Computed values

Compound	Symmetry	System	Method	ΔV/V [%]
Hf$_3$Nb$_3$C$_4$	P3m1, no. 156	at 12 gigapascals	r²SCAN	-5.625